Calculated properties

With HSE06 hybrid DFT, we obtain for a Ru-on-Mg substitution in magnesium aluminum oxide spinel (Fd-3m, #227) (remark: less sure for a partly filled d or f shell; the carriers may be the host's own; a charge may not be stable; the host's gap may be too narrow) a transition level above valence band (+3/+2) of 0.50 eV and a transition level below conduction band (+3/+2) of 6.68 eV. With r²SCAN+rVV10//rev-vdW-DF2, we obtain for the elementary step Ti(CH3)* → Ti* + CH3* on the Si/Ti-terminated Ti5Si3(0001) slab (remark: this method puts whole depositions too far uphill; run without spin, with rev-vdW-DF2's change with spin added; the program warned about an electronic state) a reaction energy (each species adsorbed separately) of -0.54 eV. With HSE06 on r²SCAN geometries, we obtain for a Zn atom (bonded to 5 O at 1.96 to 2.27 Å) in amorphous In-Ga-Zn-O (In:Ga:Zn = 3:2:1) (melt-quench model no. 3, without defects) (remark: such values missed their lab check; a learned potential made the glass) a quadrupole coupling C_Q of ⁶⁷Zn of -19.9 MHz. With r2SCAN meta-GGA, we obtain for an Ag-on-Ru substitution in Ru1 Ti1 (Pm-3m, #221) (chemical potentials bounded by the elemental phases or spontaneous vacancy formation, competing compounds not considered) (remark: not checked against measurements) a solution energy (Ru-rich, Ag from bulk Ag) of 2.72 eV and a solution energy (Ti-rich, Ag from bulk Ag) of 1.03 eV. Calculations on Mn in an interstitial position in cubic boron arsenide (atoms exchanged with reservoirs of the pure elements) with r²SCAN with HSE06 band edges (remark: a lower state may be missing; not checked against measurements) yield a formation energy with Fermi level in mid gap of 3.57 eV and a most stable charge with Fermi level in mid gap of 0.00 e. With r²SCAN+rVV10, we obtain for SiMe3Cl adsorbed on fluorinated hexagonal La2O3(0001), with 15.0 F per nm² (coverage 0.83 per nm², intact) (remark: one of several forms of this termination; the surface is metastable, as it has a lower form) a shortest bond from adsorbate Cl to surface La of 3.10 Å and a largest change in Si-Cl bond length on adsorption of 0.050 Å. With rev-vdW-DF2, we obtain for CH3CH(CH2)CH3 ligand loss, Al(CH3CH(CH2)CH3)3* → Al(CH3CH(CH2)CH3)2* + CH3CH(CH2)CH3*, on the Al/Ni-terminated NiAl(110) surface carrying 6.1 preadsorbed Cl atoms per nm² (1.64 nm² of surface per periodic cell) (remark: this method missed its lab check on clean surfaces' barriers; the saddle has no imaginary mode on a rigid slab; the layer rearranges into a higher form than its reference, and a lower one may exist; the search may have missed a lower arrangement of the layer; the saddle is mainly another motion than the bond's breaking; it binds differently on the clean surface) an energy of the transition state less that on the clean surface, both relative to the gas of 0.48 eV. With r²SCAN molecular dynamics, we obtain for the recoil ejection of H2O from the surface of α-cristobalite SiO2 (101) face, 4.9 single silanols per square nanometre, after adding 1.2 HF units per square nanometre (0.8522 eV recoil of H2O as a whole along the outward surface normal, no covalent bonds to the surface, H 0.12 Å below the highest atom, 1.63 nm² cell, 0 K, single trajectory) (remark: may be off, as the trajectory didn't conserve energy well) a gain in potential energy (at 17.8 fs) of 0.13 eV, a gain in potential energy (at 37.3 fs) of 0.34 eV, a gain in potential energy (at 59.8 fs) of 0.51 eV and a gain in potential energy (at 88.3 fs) of 0.63 eV.